DFT results

formula	system	method	remark	result
a-InGaZnO₄ obtained at a quenching rate of 270 K ps⁻¹	Zn atom (bonded to 4 O; 3.69 Å from the defect) at an O vacancy (charge 0; the missing O was bonded to 2 In, 1 Ga and 1 Zn; nearest metals Ga at 1.5 Å, Zn at 2.2 Å, In at 2.3 Å, In at 2.8 Å and Ga at 3.3 Å)	HSE06 on r2SCAN geometries	such values missed their lab check; a learned potential made the glass	nuclear quadrupole coupling constant C_Q of ⁶⁷Zn 24.6 MHz
abstraction reaction WBr₅ + CH₃ → WBr₄ + CH₃Br in the gas phase	-	transition-state theory with Eckart tunneling on PW6B95-D3(BJ)//ωB97X-D3(BJ)	not checked against measurements; overstated, as the saddle lies below the reactants; strong spin-orbit coupling is left out	base-10 logarithm of the limiting high-pressure rate constant k_∞ in cm³ molecule⁻¹ s⁻¹ at 100 °C -11.5; base-10 logarithm of the limiting high-pressure rate constant k_∞ in cm³ molecule⁻¹ s⁻¹ at 200 °C -11.7; base-10 logarithm of the limiting high-pressure rate constant k_∞ in cm³ molecule⁻¹ s⁻¹ at 300 °C -11.8; base-10 logarithm of the limiting high-pressure rate constant k_∞ in cm³ molecule⁻¹ s⁻¹ at 400 °C -11.8
amorphous In-Ga-Zn oxide (In:Ga:Zn = 2:1:1)	Zn atom (neighbours O at 1.92, 1.94, 1.96 and 2.12 Å; H at 1.73 Å; nearest metal In at 2.93 Å; 1.73 Å from the defect) at interstitial H (charge 0; as H on metal; nearest metals Zn at 1.7 Å, In at 2.5 Å, Ga at 2.6 Å, In at 2.7 Å and In at 2.7 Å)	LAK on r2SCAN geometries	a learned potential made the glass; this form is never the stable one in HSE06	local s spin magnetization inside the PAW sphere -0.017 electrons; p-projected spin density integrated over the atomic PAW sphere -0.013 electrons; d-orbital spin population in the atom's PAW sphere 0.116 electrons
bare molybdenum(110)	reaction Mo(cht)(CO)3 → Mo(cht)(CO)2* + CO* (Mo(cht)(CO)3 = tricarbonyl(cycloheptatriene)molybdenum) at a full inhibitor layer of butanethiol (bound by BuSH → C4H9S* + ½ H2; 5.9 per nm²), less one molecule per cell,, 1.54 nm² supercell, gas pressure 10 Pa	transition-state theory on r2SCAN+rVV10	not checked against measurements; a higher saddle may lie on the way; a spectator ligand has slipped on or left its metal; from a constrained structure, not a true saddle; other bonds change too; the inhibitors move aside, over an unknown barrier; the top may be a constrained point on the way into the layer; with estimated vibrations	lg(k_rev/s⁻¹), T = 250 °C -7.3
H/Si(110) (1 H on each first-layer Si)	reaction Si-H* + PH2(tBu) → Si-PH(tBu)* + H2 (PH2(tBu) = (tert-butyl)phosphine), 1.25 nm² supercell, gas pressure 10 Pa	transition-state theory on ωB97M-V//r2SCAN+rVV10	r2SCAN+rVV10 missed its lab check on sticking probabilities; with estimated vibrations	k_B T² d ln k/dT for the reaction from the adsorbed state at 250 °C 2.27 eV; log k (base 10, k in s⁻¹) for the surface reaction from the adsorbed state at 250 °C -9.9; lg(k_rev/s⁻¹), T = 250 °C -8.0; log10 of the reaction probability per impingement at T = 250 °C -23.2
non-crystalline In-Zn oxide of metal composition In:Zn = 1:5	Zn atom (bonded to 4 O; 2.59 Å from the defect) (the higher in coupling of 2 such) at interstitial H (charge -1; as a hydroxyl; nearest metals Zn at 2.3 Å, Zn at 2.3 Å, In at 2.5 Å, Zn at 2.6 Å and Zn at 2.6 Å)	LAK on r2SCAN geometries	such values missed their lab check; a learned potential made the glass; it may ionize in a larger cell; metals trap two of the electrons, and in HSE06 such forms are almost never as stable as charge +1; includes a lasting rearrangement of the glass	nuclear quadrupole coupling constant C_Q of ⁶⁷Zn 30.1 MHz
orthorhombic (Pca2_1) Hf₀.₅Zr₀.₅O₂(111) ferroelectric capacitor with Ru(0001) electrodes at zero bias	6 cation planes thick, ordered alloy, hcp Ru strained to fit the film, abrupt single-domain model, polarization counted from cubic fluorite, with Si in place of all the outermost cations at its top interface, polarized toward the top interface, at the interface that the polarization points away from	r2SCAN+rVV10	not checked against measurements; the film became distorted at an interface	film–electrode spacing, measured from the outermost cations to the first electrode plane 2.89 Å; vertical buckling in the electrode's terminating layer at the interface 0.15 Å; Bader charge per unit area of the electrode half nearer the interface 1.41 e/nm²; average net charge on the film's outermost oxygen atoms from Bader analysis -1.24 e; largest outward offset of the film's O from its terminal cation layer 0.98 Å
TiN(111) slab capped by a complete O plane in place of the next N plane, with one O–H bond per three capping O atoms	Hf atom (in Cl3Hf; bonded to 3 Cl, and to 3 O of the surface) of the adsorbed product of the step O-H* + HfCl4 → O-HfCl3* + HCl, coverage 1.08 × 10¹⁴ cm⁻²	PBEsol ΔSCF on r2SCAN+rVV10 geometries	its lab check passed, but had no case like this; an idealized termination; its calibration, in a metal, may not carry over; the product may have lower forms; less sure for a transition metal in a compound	Hf 4f7/2 core-level binding energy (CLBE, Fermi-level reference, aligned to one measured peak) 16.40 eV
vapor-phase AlH₂(OH₂) splitting into neutral AlH₂ and H₂O fragments	-	B2GP-PLYP-D3(BJ)//ωB97X-D3(BJ)	not checked against measurements	BDE(0 K) 0.59 eV
As in place of one Ir atom 4.4 Å below the Ir(111) surface	-	r2SCAN+rVV10 on rescaled rev-vdW-DF2 geometries	the same calculation in rev-vdW-DF2 missed its lab check on pure metals	substitution energy of As for Ir (As referenced to gas-phase AsH₃ minus 3/2 H₂, Ir to solid Ir) 1.01 eV
Ge(100)-(2×1):H,OH (one of each per dimer, OH at the same end of every dimer in a row)	band of the rock of CH3 bonded to Si (the highest in wavenumber of 3 such; 3 modes per cell) at the reacting site after the step O-H* + SiMe3(NMe2) → O-SiMe3* + HNMe2, A_cell = 1.3 nm²	r2SCAN+rVV10	the product may have lower forms	relative contribution of the named vibration to the band 78 %
[Al(C₆H₅O₇)(H₂O)₃]⁰(aq)	octahedral, singlet, ligand bound by 1 alcohol O and 2 carboxyl O, protonated at carboxyl O; ligand, in any protonation state: citrate	ωB97M-V/SMD//B3LYP-D4 with no outer waters	-	Wiberg bond order from Al to the ligand's alcohol O 0.46; min. WBI, Al–O(ligand carboxyl) 0.41; highest WBI among the bonds from Al to the ligand's carboxyl O atoms 0.43; lowest Al–OH2 Wiberg bond index 0.33; largest Al–O(water) Wiberg bond index 0.35